Calculated properties

Mg2(PO4)Cl (space group Pna21), electrons | HSE06 with spin–orbit coupling | S at carrier concentration 1e+18 cm⁻³ and T = 600 K: -473 μV K⁻¹ | S at carrier concentration 1e+19 cm⁻³ and T = 600 K: -278 μV K⁻¹ | S at carrier concentration 1e+20 cm⁻³ and T = 600 K: -110 μV K⁻¹
TeS (space group P1) | r2SCAN+rVV10 and r2SCAN (remark: signs depend on the cell's orientation) | piezoelectric charge constant (d31): 7.6 pC/N | piezoelectric charge constant (d32): -7.4 pC/N | piezoelectric charge constant (d33): -0.2 pC/N | piezoelectric charge constant (d34): 6.1 pC/N | piezoelectric charge constant (d35): -16.0 pC/N | piezoelectric charge constant (d36): 3.0 pC/N
BaSrZnP2 (space group Cmc21), at 300 K | r2SCAN+rVV10 | lattice contribution to the thermal conductivity: 1.6 W m⁻¹ K⁻¹ | isotopically pure lattice thermal conductivity: 1.7 W m⁻¹ K⁻¹ | lattice thermal conductivity at a grain size of 100 nm: 1.2 W m⁻¹ K⁻¹ | lattice thermal diffusivity αL: 1.1 mm²/s | constant-volume volumetric heat capacity ρc_v: 1.48 MJ/(m³ K) | heat-capacity-weighted anharmonic phonon linewidth as a percentage of frequency: 3.0
orthorhombic LaCuHf2N4 (space group Cmcm) | r2SCAN | highest phonon frequency ω_max: 747 1/cm | frequency of the uppermost LO branch as q → 0: 747 1/cm | arithmetic mean of the phonon frequencies: 310 1/cm | Debye temp. (from avg. phonon frequency): 596 K | maximum phonon gap width Δω_max: 31 1/cm | vibrational zero-point energy: 57.7 meV atom⁻¹
monoclinic Mg2Ni3O8 (space group C2/m) | r2SCAN+U | average energy of the polar longitudinal-optic modes: 66 meV
CuBe2GaTe4 (space group I-42m) | r2SCAN+rVV10 | percent a-axis strain at 1% volumetric strain: 0.34 | linear strain along c (%) per 1% increase in volume: 0.32
KBe2(BO3)F2 (space group R32) | r2SCAN | ωLO,max: 1412 1/cm
orthorhombic Hf2ZrN4 (space group Cmcm), N 1s core level | HSE06 | core-level binding energy referenced to the VBM: 394.43 eV
NaSc(BH4)4 (space group Cmcm) | r2SCAN | energy above the ground-state hull: 0.0 meV atom⁻¹ | cohesive energy: 3.36 eV per atom | density: 0.99 g/cm3
orthorhombic cobalt(II) tellurite (space group Pnma), T = 300 K | r2SCAN+U | intragrain lattice thermal conductivity along a for a grain size of 100 nm: 2.5 W m⁻¹ K⁻¹ | phonon thermal conductivity in the b direction inside one 100 nm grain: 3.2 W m⁻¹ K⁻¹ | lattice contribution to the thermal conductivity along c within one grain of size 100 nm: 2.3 W m⁻¹ K⁻¹
orthorhombic lanthanum chromium oxide | r2SCAN+U | highest phonon frequency ω_max: 732 1/cm | arithmetic mean of the phonon frequencies: 340 1/cm | Debye temp. (from avg. phonon frequency): 651 K | maximum phonon gap width Δω_max: 89 1/cm | vibrational zero-point energy: 63.1 meV atom⁻¹ | cv at 298 K: 0.409 J/(g K)
monoclinic Bi4V2O11 (space group Cm) | r2SCAN | theoretical Eg: 2.79 eV